Simulation summary

compound, symmetry, theory, remark, mixing enthalpy with respect to I4/mmm Au3Mg4 and I4/mmm Au3Cu4 [meV atom⁻¹]
orthorhombic intermetallic Au6MgCu7, No. 38, PET-MAD-S 1.6 (machine-learned potential), doubtful: the cell and its end members may not have kept one structure, 4.935